Computed values

Crystal & Space group & Functional & Remark & Energy relative to the C2/m phase [meV/atom] \\
\hline
hexagonal PtCoAl & P6$_{3}$/mmc, #194 & DFT-LDA & doubtful: it includes the strain energy of another functional's geometry & 74.56 \\
hexagonal PbAs & P6$_{3}$/mmc, #194 & vdW-DF-cx & doubtful: it includes the strain energy of another functional's geometry & 0.87 \\